Simulation summary

## CdSiAs2 in P-4m2, neutral As vacancy, 32-atom cell, from the pure elements
r2SCAN+SOC results
remark: doubtful: it includes the strain energy of another functional's geometry
formation energy: 1.23 eV

## Y6CuSe3S2 (010) surface in C2/m, No. 12, t_film = 17.8 Å
PBEsol results
calculated band gap: 0.00 eV

## CsK3Mg2Pb2 in Pm, Li substituting for Mg, 1 in 8
r²SCAN results
lattice constant a: 7.094 Å
lattice constant b: 6.635 Å
lattice constant c: 7.428 Å
mean distance from the doped site to its 2 nearest neighbours: 2.828 Å
change in volume per atom: -0.210 %

## Sc2IrNiPt2 in C2/m, No. 12
BLYP results
remark: doubtful: it includes the strain energy of another functional's geometry
energy of mixing from Sc2IrNi3 and Sc2IrPt3 in the R-3m structure: -63.41 meV/atom